Simulation summary

[r2SCAN+rVV10] Bi3ScO6 (space group R-3): maximum IR mode intensity = 2196 km/mol per formula unit, volume-normalized sum of all IR mode intensities = 71.82 km/mol per Å³, relative contribution of the strongest band to the total infrared intensity = 19 %, frequency of the highest optical mode at q = 0 neglecting LO–TO splitting = 633 1/cm
[r2SCAN+rVV10] Mg4MnTe4Se (space group I-4): maximum IR mode intensity = 740 km/mol per formula unit, volume-normalized sum of all IR mode intensities = 7.82 km/mol per Å³, relative contribution of the strongest band to the total infrared intensity = 30 %, frequency of the highest optical mode at q = 0 neglecting LO–TO splitting = 286 1/cm
[r²SCAN] Cu2ZnSiTe2Se2 (space group C2): maximum IR mode intensity = 291 km/mol per formula unit, volume-normalized sum of all IR mode intensities = 6.90 km/mol per Å³, relative contribution of the strongest band to the total infrared intensity = 22 %, frequency of the highest optical mode at q = 0 neglecting LO–TO splitting = 378 1/cm